DD-r²SCAN + one-dimensional multiphonon theory with HSE06 coupling run on wurtzite zinc oxide (No. 186), oxygen–zinc divacancy (V_{O}–V_{Zn}), total magnetization (μB): 1 for q = +1, 0 for q = 0 (remark: the carrier changes its orbital on the way; from an extrapolated curve; near or past the s-wave limit, so it only shows fast capture; such values missed their lab check badly, and real capture can be far faster) finished: hole-capture cross section of the 0 charge state at 300 K, direct multiphonon process = 6.3e-14 cm²
r²SCAN + one-dimensional multiphonon theory with HSE06 coupling run on 3C-silicon carbide, C vacancy (V_{C}), total magnetization (μB): 1 for q = +1, 0 for q = 0 (remark: other routes probably dominate; depends on where the coupling is taken; such values missed their lab check badly, and real capture can be far faster) finished: electron-capture cross section of the +1 charge state at 300 K, direct multiphonon process = 3.9e-20 cm²
DD-r²SCAN + one-dimensional multiphonon theory with HSE06 coupling run on wurtzite aluminum nitride (No. 186), Be replacing Al next to an interstitial H atom (Be_{Al}–H_{i}), total magnetization (μB): 1 for q = -1, 0 for q = -2 (remark: one charge is never the lowest (negative U); the pair isn't bound at some charges; such values missed their lab check badly, and real capture can be far faster) finished: electron-capture cross section of the -1 charge state at 300 K, direct multiphonon process = 3.2e-19 cm²
r²SCAN + one-dimensional multiphonon theory with HSE06 coupling run on c-boron nitride, B interstitial (B_{i}), overall spin moment 0 μB when the defect charge is +1, 1 μB when it is 0, metastable arrangement when it is +1 (remark: the carrier changes its orbital on the way; one vibration describes it poorly; from an extrapolated curve; such values missed their lab check badly, and real capture can be far faster) finished: hole-capture cross section of the 0 charge state at 300 K, direct multiphonon process = 4.2e-18 cm²
HISS + one-dimensional multiphonon theory with HSE06 coupling run on β-gallium(III) oxide, Se replacing O (Se_{O}), O site, CN = 4 (Ga), d_avg = 2.01 Å, M = 0 μB (q = +4), 1 μB (q = +3), metastable at q = +3 (remark: it has rearranged away from the named sites; one charge is never the lowest (negative U); an unsure charge correction; from an extrapolated curve; other routes probably dominate; such values missed their lab check badly, and real capture can be far faster) finished: electron-capture cross section of the +4 charge state at 300 K, direct multiphonon process = 2.2e-16 cm²
r²SCAN + one-dimensional multiphonon theory with HSE06 coupling run on monoclinic hafnia (No. 14), Si replacing Hf next to Si replacing Hf (Si_{Hf}–Si_{Hf}), total magnetization (μB): 1 for q = -1, 0 for q = -2 (remark: one charge is never the lowest (negative U); such values missed their lab check badly, and real capture can be far faster) finished: electron-capture cross section of the -1 charge state at 300 K, direct multiphonon process = 1.3e-17 cm²
r²SCAN + one-dimensional multiphonon theory with HSE06 coupling run on tetragonal STO, Co replacing Ti (Co_{Ti}), total magnetization (μB): 4 for q = -1, 3 for q = -2 (remark: the spin is unsure; a lower electronic state was found; a real capture probably passes through an excited state; depends on the cell's size; may include a distortion of the host itself; from an extrapolated curve; other routes probably dominate; such values missed their lab check badly, and real capture can be far faster) finished: hole-capture cross section of the -2 charge state at 300 K, direct multiphonon process = 9.1e-16 cm²
r²SCAN + one-dimensional multiphonon theory with HSE06 coupling run on diamond cubic silicon, substitutional C impurity next to a substitutional Sb impurity (C_{Si}–Sb_{Si}), total magnetization (μB): 0 for q = +1, 1 for q = 0 (remark: the pair isn't bound at some charges; such values missed their lab check badly, and real capture can be far faster) finished: hole-capture cross section of the 0 charge state at 300 K, direct multiphonon process = 4.2e-16 cm²
DD-r²SCAN + one-dimensional multiphonon theory with HSE06 coupling run on monoclinic zirconium dioxide, Fe replacing Zr (Fe_{Zr}), total magnetization (μB): 5 for q = +1, 4 for q = 0 (remark: the spin is unsure; a lower electronic state was found; the host also self-traps holes; from an extrapolated curve; near or past the s-wave limit, so it only shows fast capture; such values missed their lab check badly, and real capture can be far faster) finished: hole-capture cross section of the 0 charge state at 300 K, direct multiphonon process = 4.6e-14 cm²
HSE06 + one-dimensional multiphonon theory run on zinc blende indium phosphide (No. 216), Pt replacing In (Pt_{In}), total magnetization (μB): 3 for q = 0, 2 for q = -1 (remark: the spin is unsure; from an extrapolated curve; other routes probably dominate; such values missed their lab check badly, and real capture can be far faster) finished: hole-capture cross section of the -1 charge state at 300 K, direct multiphonon process = 4.2e-19 cm², hole-capture cross section of the -1 charge state at 150 K, direct multiphonon process = 1.7e-21 cm², hole-capture cross section of the -1 charge state at 450 K, direct multiphonon process = 9.9e-18 cm², direct multiphonon rate coefficient for hole capture at T = 300 K into the defect with initial charge q = -1 = 5.9e-12 cm³/s, E_a of the hole-capture cross-section σ_p(T) around 300 K (initial charge state q = -1) = 0.21 eV
HSE06 + one-dimensional multiphonon theory run on Si2N2O (Cmc21), Ni on Si's site, net spin 3 μB at charge -1 and 2 μB at charge -2 (remark: other routes probably dominate; such values missed their lab check badly, and real capture can be far faster) finished: hole-capture cross section of the -2 charge state at 300 K, direct multiphonon process = 3.6e-24 cm², hole-capture cross section of the -2 charge state at 150 K, direct multiphonon process = 1.5e-24 cm², hole-capture cross section of the -2 charge state at 450 K, direct multiphonon process = 1.9e-23 cm², direct multiphonon rate coefficient for hole capture at T = 300 K into the defect with initial charge q = -2 = 2.7e-17 cm³/s, E_a of the hole-capture cross-section σ_p(T) around 300 K (initial charge state q = -2) = 0.07 eV
HISS + one-dimensional multiphonon theory with HSE06 coupling run on α-Al2O3 (R-3c), Si on Al's site next to interstitial H, net spin 1 μB at charge -1 and 0 μB at charge -2, in a metastable form at charge -2 (remark: such values missed their lab check badly, and real capture can be far faster) finished: electron-capture cross section of the -1 charge state at 300 K, direct multiphonon process = 2.4e-16 cm²